wurtzite gallium mononitride, Al_Ga–Mn_Ga center, charge +1, spin 3/2, about C1 symmetry, nucleus: Ga with 4 N at 1.93 to 2.00 Å, 3.22 Å from the atom with the most spin | r2SCAN on HSE06 geometries (remark: the isotropic part lacks core polarization; in a test radical the isotropic part was over 25% off the all-electron value) | isotropic ⁶⁹Ga hyperfine coupling a 31.8 MHz | axial ⁶⁹Ga hyperfine coupling b (A∥ = a + 2b) 1.89 MHz
amorphous InGaZnO4 of low density (5.53 g/cm³), O atom (neighbours Zn at 1.95 Å (which has 3 O), Zn at 1.95 Å (4 O), In at 2.08 Å (5 O); 3.38 Å from the defect) at an O vacancy (charge 0; the missing O was bonded to 1 In, 1 Ga and 2 Zn; nearest metals In at 1.9 Å, Zn at 2.0 Å, Zn at 2.2 Å, Ga at 2.3 Å and Zn at 3.6 Å), 1 eV broadening, energy scale calibrated to ZnO's measured peak | r2SCAN with a full core hole (remark: such values missed their lab check; a learned potential made the glass) | onset of the O K-edge absorption (where the cross-section reaches 0.25 Mb) 530.92 eV | centroid of the O K-edge absorption (over 528 to 548 eV) 538.17 eV | peak energy of the O K-edge absorption (1st of 3 peaks) 535.9 eV | peak energy of the O K-edge absorption (2nd of 3 peaks) 537.5 eV | peak energy of the O K-edge absorption (3rd of 3 peaks) 546.1 eV